DFT results

compound; system; theory; remark; log10 of the equilibrium site occupancy (fraction of sites) by the intact molecule at 250 °C, neglecting reactions
OH-terminated amorphous SiO2 (4.1 OH nm⁻²); "HfCl4 adsorbed on a full inhibitor layer of butyltrihydroxysilane (bound by Si(nBu)(OH)3 + H* → SiC4H11O2* + H2O; 2.8 per nm²), 10 Pa gas pressure, 1.45 nm² cell"; transition-state theory on r2SCAN+rVV10; "not checked against measurements; one patch of a glass that a learned potential made; the slab has a lower form; with estimated vibrations"; 0.0